Formula, Symmetry, Case, Method, Result
Sc4SbTe4, "C2/m, No. 12", -, r2SCAN+rVV10, shear modulus 35 GPa; Young's modulus 86 GPa
YTOS (Y2Ti2O5S2), "I4/mmm, No. 139", -, r2SCAN meta-GGA, lattice thermal conductivity along a at 300 K by the Boltzmann equation in r2SCAN 9.01 W/(m K); lattice thermal conductivity along b at 300 K by the Boltzmann equation in r2SCAN 9.01 W/(m K); lattice thermal conductivity along c at 300 K by the Boltzmann equation in r2SCAN 3.69 W/(m K); free path beyond which half of the heat is carried at 300 K by the Boltzmann equation in r2SCAN 26.7 nm; mean lattice thermal conductivity with one isotope of each element at 300 K by the Boltzmann equation in r2SCAN 7.26 W/(m K); share of the heat-carrying phonons' scattering that is by four-phonon collisions at 300 K by the Boltzmann equation in r2SCAN 5.8 %
YBa5O6, "C2/m, No. 12", -, rev-vdW-DF2, density 6.21 g/cm³; energy above competing phases 17 meV/atom; states at Fermi level 0.17 per eV per atom
sodium monophosphide (NaP), "P2_12_12_1, No. 19", -, HSE06 hybrid DFT, calculated band gap 1.59 eV
Re2PrSi2, "Imma, No. 74", -, r2SCAN with the coupling to phonons, Sommerfeld coefficient γ in r2SCAN 4.33 mJ/(mol K²)
TmCuTe2, R-3m, -, r2SCAN meta-GGA, energy of formation -0.87 eV per atom
HgSc2O4, Fd-3m, -, r2SCANh, static permittivity 19.4
Co3Tb2Ge5, "Ibam, No. 72", (011) surface, GGA-PBEsol, surface energy 1.48 J/m²